Calculated properties

amorphous multicomponent oxide with In, Ga and Zn cations in a mole ratio of 1:2:1, O atom (bonded to 2 In, 1 Ga and 1 Zn; 2.68 Å from the defect) at an O vacancy holding one H (charge +1; as H on metal; the missing O was bonded to 1 In and 2 Ga; nearest metals Ga at 1.8 Å, In at 2.3 Å, Zn at 2.8 Å, Zn at 2.8 Å and Zn at 3.1 Å); HSE06 on r2SCAN geometries (remark: such values missed their lab check; a learned potential made the glass); quadrupole coupling C_Q of ¹⁷O: 2.35 MHz
solid V(C12H18N)2 (C12H18N has SMILES c1c[cH-]c(CCN2CCCCC2)c1), molecular crystal, space group P21/c, 2 formula units per primitive cell; rev-vdW-DF2 (remark: this method missed its lab check on differences between like compounds; this functional's sublimation energies depend on the pseudopotentials); static sublimation energy (no vibrations): 159.3 kJ/mol; sublimation enthalpy at 298 K (estimated as the static energy minus 2RT): 154.4 kJ/mol; energy to separate the crystal into unrelaxed molecules: 184.1 kJ/mol; energy change of a free molecule on relaxing from its shape in the crystal: -24.8 kJ/mol
the reaction Pt(MeCp)* + O* → Pt(cyclo[C(CH2)CHCHCHCH])* + OH* on Pt(111); harmonic transition-state theory on RPBE//rev-vdW-DF2 (remark: an adsorbate's ring lies on the surface, and has nearly left its metal; the barrier may be too low, as DFT didn't follow the whole path); log10 of the backward rate constant in s⁻¹ (300 °C, per site at unit coverages): 10.4
β-Ga2O3 (010) surface without adsorbates, surface O atom (bonded to Ga, and to Si of the adsorbate; 1.2 Å above the adsorbate-free surface's top heavy atom) beside reacted Si2Cl6 (split into Cl4Si2 (on O) and 2 × Cl (on Ga)), coverage 0.73 per nm²; PBEsol ΔSCF on r2SCAN+rVV10 geometries (remark: its lab check passed, but had no case like this; the surface is metastable, as it has a lower form; other products may be lower); core-level O 1s binding energy (from the vacuum level of the adsorbate-free surface, calibrated to one measured line): 536.60 eV; core-level O 1s binding-energy shift (relative to the substrate's own line): 0.17 eV
MgO (magnesium oxide), N–Li defect pair (N_O–Li_Mg), charge +1, spin 1/2, about C1 symmetry, nucleus: O with 6 Mg at 2.09 to 2.16 Å, 2.77 Å from the atom with the most spin; PBEsol on HSE06 geometries (remark: this charge is never the stable one; the sign means little, as η is near 1); quadrupole coupling eQVzz/h of ¹⁷O: -0.64 MHz
amorphous multicomponent oxide with In, Ga and Zn cations in a mole ratio of 5:1:3, H atom (neighbours In at 1.86 Å (which has 5 O), Zn at 1.97 Å (3 O); nearest O at 2.82 and 2.92 Å) at an O vacancy holding two H (charge +2; as one H on metal and a hydroxyl; the missing O was bonded to 2 In and 2 Zn; nearest metals In at 1.9 Å, Zn at 2.1 Å, Zn at 2.2 Å, In at 2.6 Å and Zn at 3.7 Å); DFT (r2SCAN) (remark: such values missed their lab check, which had only other elements; a learned potential made the glass); quadrupole coupling C_Q of ²H: 0.048 MHz; field-gradient asymmetry η: 0.10
Si(110):H with a single H on every topmost Si atom, O atom (in HO4Ru; bonded to Ru, and to Si of the surface; O-Ru 1.99 Å, O-surface Si 1.63 Å) of reacted RuO4 (split into HO3Ru (with H from the slab, on Si) and O (on Si)), coverage 0.80 per nm²; r2SCAN ΔSCF on r2SCAN+rVV10 geometries (remark: not checked against measurements; other products may be lower); core-level O 1s binding-energy shift (relative to O bonded to Ru in gaseous RuO4): -5.62 eV; initial-state part of the O 1s shift (relative to O bonded to Ru in gaseous RuO4): -3.73 eV; final-state (screening) part of the O 1s shift (relative to O bonded to Ru in gaseous RuO4): -1.89 eV
GaP (gallium phosphide), vacancy–O defect pair (V_Ga–O_P), charge 0, C3v symmetry, local vibrational mode: the 2nd highest of 2, in a phonon gap; DFT (r2SCAN) (remark: its lab check passed, but had no case like this); harmonic wavenumber: 284 cm-1; harmonic wavenumber (64-site cell, one k-point): 283 cm-1; harmonic wavenumber (¹⁸O in place of ¹⁶O at the defect's O): 273 cm-1
Y at the bcc Mo Σ3(110) twist grain boundary, most stable site, one solute atom per 0.84 nm²; DFT (r2SCAN); shortest Y-Mo distance from the solute: 2.75 Å; Bader charge of the Y solute: 1.24 e; Voronoi volume of the Y solute: 17.4 Å³
wurtzite ZnO (space group P63mc), Pd on Zn's site, charge +1, 3 unpaired electrons, no free-carrier scattering, 1e20 defects/cm³, averaged over directions; PBEsol (partly with r2SCAN force constants) + T-matrix and Boltzmann transport (remark: the same calculation in r2SCAN missed its lab check on dopants that give free carriers; the defect's scattering is probably a little low; leaves out scattering by the defect's spin or reorientation); lattice thermal conductivity at 300 K (free paths limited by boundaries to 20 nm): 8.61 W/(m K); lattice thermal conductivity at 300 K (free paths limited by boundaries to 100 nm): 15.0 W/(m K); lattice thermal conductivity at 300 K (free paths limited by boundaries to 1000 nm): 22.3 W/(m K)
Si on Sn's site in free-standing monolayer SnO; r2SCAN+rVV10 + SOC (remark: an unsure charge correction; such values missed their lab check); transition level above valence band (+2/+1): 1.16 eV; transition level below conduction band (+2/+1): 2.24 eV; transition level relative to the vacuum level (+2/+1): -4.70 eV
thermal ALD of CuAl2 on Al-terminated θ-CuAl2(001) from Cu(hfac)(cod), then Al(CH3CH(CH2)CH3)3, doses: 10 Pa for 2 s then 100 Pa for 10 s, with 5 s purges, cod: 1,5-cyclooctadiene, hfac: hexafluoroacetylacetonate; a mean-field microkinetic model on RPBE//rev-vdW-DF2 (worse than guessing on published processes) (remark: this model missed its lab check; the precursor already loosens a ligand as it lands; the model has no sink for the precursor's carbon, so any that stays limits growth; saturation is unsure, as dense layers rebuild the surface; no growth of CuAl2, with solid C favoured; that may be false, as this functional puts deposition too far uphill); net Al growth per cycle (400 °C): 0.00 atoms/nm²; net Cu growth per cycle (400 °C): 0.00 atoms/nm²
sinoite (disilicon dinitride oxide), Bi substitutional on Si, charge -2, spin 1/2, about C1 symmetry, nucleus: N with 2 Si at 1.67 to 1.68 Å and 1 Bi at 2.24 Å, 2.24 Å from the atom with the most spin; hybrid DFT (HSE06) (remark: this charge is never the stable one); net p spin on the atom (in its PAW sphere): 0.014 electrons
mixed H/F-terminated Ge(100)-(2×1), made from the one-H-per-dimer-atom surface by replacing 4.7 H per nm² with F, reaction H(surface) + 1/2 F2(g) → F(surface) + 1/2 H2(g), 1.28 nm² cell; HSE06//r2SCAN+rVV10 (remark: r2SCAN+rVV10 missed its lab check on metals); mean reaction energy (from zero up to this coverage): -3.03 eV
GaAs (gallium arsenide), interstitial Fe atom, net spin 4 μB at charge +2 and 3 μB at charge +1, in a metastable form at charge +1; HISS (remark: such barriers missed their lab check, and real ones can be far lower); Marcus capture barrier (electron capture at charge +2): 2.07 eV; Marcus capture barrier (hole capture at charge +1): 0.11 eV
α-cristobalite SiO2(101) with 4.9 Q³ silanols/nm², C atom (in C2H3Cl2HfO2; bonded to 3 H and C) of the adsorbed product of the step O-HfCl3* + AcOH → O-HfCl2(OAc)* + HCl (earlier: HfCl4 binds at O-H and loses Cl as HCl), coverage 0.61 per nm²; HSE06 ΔSCF on r2SCAN+rVV10 geometries (remark: not checked against measurements; the product may have lower forms); core-level C 1s binding-energy shift (relative to C bonded to 3 H and C in gaseous AcOH): -0.23 eV
Si4O5N2 on Si(001), added O atom (bonded to 2 Si at 1.58 to 1.78 Å with an angle of 127°; 3.3 Å into the amorphous Si4O5N2 from the interface) at a Si dangling bond (backed by two N and one O) with added O (charge -1; 2.7 Å into the amorphous Si4O5N2 from the interface) in a stack; hybrid DFT (HSE06) (remark: one small model of the interface); intrinsic-atomic-orbital (IAO) charge of O (ground state): -0.94 e
Mn-for-Co substitution at the coincidence-site-lattice interface of CoSi2(111) (Si-terminated) and TaN(0001) (WC-type, Ta-terminated), one solute atom per 0.86 nm², matched at 7:12 surface cells, rotated by 10.9°, TaN strained by -2.2% and -2.2%; RPBE (remark: the same calculation in r2SCAN missed its lab check; an idealized interface, with no sites tried inside the TaN; the conductor would break within itself first); Rice-Wang change in the work of separation per solute atom (negative if embrittling) (solute on the CoSi2 fracture surface): 0.52 eV
amorphous multicomponent oxide with In, Ga and Zn cations in a mole ratio of 2:1:3, O atom (bonded to 2 In and 2 Zn; 3.48 Å from the defect) at interstitial H (charge -1; as a hydroxyl; nearest metals Zn at 2.4 Å, Zn at 2.5 Å, Ga at 2.5 Å, In at 2.8 Å and Ga at 3.0 Å); DFT (r2SCAN) (remark: such values missed their lab check; a learned potential made the glass; metals trap two of the electrons, and in HSE06 such forms are almost never as stable as charge +1; includes a lasting rearrangement of the glass); quadrupole coupling C_Q of ¹⁷O: -3.87 MHz; field-gradient asymmetry η: 0.08
Al(CH3)2 adsorbate on the NiAl(110) slab with mixed Al–Ni termination and a pre-existing adlayer of 3.2 CH2CHCH2 units per nm², 0.94 nm² cell; r2SCAN+rVV10//rev-vdW-DF2 (remark: the same calculation in rev-vdW-DF2 missed its lab check on clean surfaces); formation energy (against Al(s), CH4(g) and H2(g)): 0.35 eV; change in adsorption energy from the clean surface (positive if weaker): 0.17 eV
amorphous-phase LaAlO3, reaction Al-O + CH3OH → Al-OCH3 + H-O of one molecule with one Al-O bond, at one 1.81 Å bond picked as typical, with the attacked Al bonded to 4 O, and the leaving O to 2 Al and 2 La at angles of 94°, 97° and 158° to the bond; r2SCAN on r2SCAN+rVV10 geometries (remark: barely checked against measurements; a learned potential made the glass; other bonds change too; probably about 0.2 eV too low, to judge by coupled cluster on molecules; the search is unsure in glasses with a metal; the attacked bond doesn't fully break); transition-state energy (relative to the free gas and the empty glass): 3.42 eV
ordered Hf0.5Zr0.5O2 (space group No. 7), H–Sr defect pair (H_i–Sr_Hf), polar orthorhombic phase, Hf and Zr in alternate (001) planes, charge -3, atom: Hf with 1 H at 2.06 Å and 7 O at 2.10 to 2.35 Å, 2.1 Å from the defect; DFT (r2SCAN); Bader charge of Hf (ground state): 2.59 e; change in the Bader charge of Hf (from the perfect crystal): -0.07 e
amorphous multicomponent oxide with In, Ga and Zn cations in a mole ratio of 2:3:1, O atom (neighbours Ga at 1.80 Å (which has 4 O), Zn at 1.98 Å (4 O), In at 2.09 Å (5 O); 2.94 Å from the defect) at interstitial H (charge -1; as H on metal; nearest metals In at 2.0 Å, In at 2.0 Å, Ga at 2.6 Å, Zn at 3.2 Å and In at 3.3 Å); HSE06 ΔSCF on r2SCAN geometries (remark: not checked against measurements; a learned potential made the glass; usually not the lowest form at this charge; without the cell's charged background, about 0.2 eV higher per unit of positive charge); core-level O 1s binding-energy shift (relative to its element's mean in the defect-free film): -0.32 eV
heavily sodium-doped ZnSe (F-43m, 1.4×10²¹ dopant atoms/cm³ on 6.25% of the zinc sites), periodic array of neutral dopants, at the undoped r2SCAN lattice, no spin-orbit coupling; DFT (r2SCAN) (remark: the same calculation in HSE06 missed its lab check); rise of the absorption edge (undoped host with as many holes in rigid bands): 0.428 eV; optical effective mass (undoped host with as many holes in rigid bands): 0.717 m_e; unscreened plasma energy (undoped host with as many holes in rigid bands): 1.63 eV
gas-phase dissociative electron attachment e⁻ + SnH3(hmds) → SnH3 + hmds⁻, hmds: bis(trimethylsilyl)amido; B2GP-PLYP-D3(BJ)//ωB97X-D3(BJ) (remark: not checked against measurements); thermochemical threshold energy at 0 K: 0.95 eV
clean GaN(10-10) surface, F atom (bonded to Xe, and to Ga of the surface) of intact adsorbed XeF2, coverage 1.01 per nm²; PBEsol ΔSCF on r2SCAN+rVV10 geometries (remark: not checked against measurements; at best metastable, as a reacted form is lower; less sure, as electrons probably drifted into a level that the hole pulls down); core-level F 1s binding-energy shift (relative to F bonded to Xe in gaseous XeF2): -1.86 eV
bare Ru(0001), C atom (bonded to 2 C and 2 Co) of intact adsorbed dicobalt hexacarbonyl tert-butylacetylene, coverage 0.63 per nm²; PBEsol ΔSCF on r2SCAN+rVV10 geometries (remark: not checked against measurements; partly dissociated, with a bond stretched by over 18%); core-level C 1s binding-energy shift (relative to C bonded to 2 C and 2 Co in gaseous CCTBA, after adding the adsorbate-free surface's work function): -1.85 eV
one S atom on a free-standing graphene sheet with a 21.8° pentagon–heptagon tilt boundary, where it lands; r2SCAN+rVV10; harmonic wavenumber of the guest with the sheet held still (highest mode): 357 cm-1; harmonic wavenumber of the guest with the sheet held still (2nd highest mode): 197 cm-1; harmonic wavenumber of the guest with the sheet held still (3rd highest mode): 189 cm-1
clean InAs(110) surface, surface In atom (bonded to 3 As, and to N of the adsorbate; level with the adsorbate-free surface's top heavy atom) beside the adsorbed product of the step SiH3(NiPr2) → SiH3* + NiPr2*, coverage 0.64 per nm²; PBEsol ΔSCF on r2SCAN+rVV10 geometries (remark: its lab check passed, but had no case like this; its calibration, in a metal, may not carry over; the product may have lower forms); core-level In 3d5/2 binding energy (from the vacuum level of the adsorbate-free surface, calibrated to one measured line): 448.70 eV
H-decorated N_Si near the interface of SiO2 on Si(001), interface model 2, 0.8 Å into the amorphous SiO2 from interface 1; hybrid DFT (HSE06) (remark: one site in one model); net spin moment (charge state -2): 0.00 μB
an O vacancy in amorphous Ga-Sn-Zn oxide (Ga:Sn:Zn = 1:2:4), mean over sites; HSE06 (relaxed in HSE06) + transition-state theory with r2SCAN prefactors (remark: a learned potential made the glass; not checked against measurements); log10 of the lowest-barrier hop's rate per second (charge +2, the vacancy moves, at 100 °C): 4.5; log10 of the lowest-barrier hop's rate per second (charge +2, the vacancy moves, at 250 °C): 7.0; log10 of the lowest-barrier hop's rate per second (charge +2, the vacancy moves, at 400 °C): 8.4
amorphous SiO2 on monolayer MoS2, Mo atom (bonded to 5 S at 2.36 to 2.37 Å; 2.4 Å from the defect's centre; 2.9 Å into the monolayer MoS2 from the other interface) at an S vacancy (charge +1; spin moment 1 μB; 1.5 Å into the monolayer MoS2 from the interface) in a stack; PBEsol ΔSCF on HSE06+D3(BJ) geometries (remark: atoms' shifts narrowly missed their lab check; one small model of the interface; the mean of any spin-split line; includes a wider rearrangement of the stack; atoms move off their sites; includes a move of the unpaired electrons, which photoemission may not show); core-level Mo 3d binding-energy shift (relative to the mean line inside the monolayer MoS2 without the defect): 0.17 eV